Computed values

Formula & Space group & Theory & Remark & Total magnetic moment per atom [Bohr magnetons per atom] \\
\hline
HoCu3S3 & R-3 & r2SCAN+rVV10 & 4f moments left out & 0.00 \\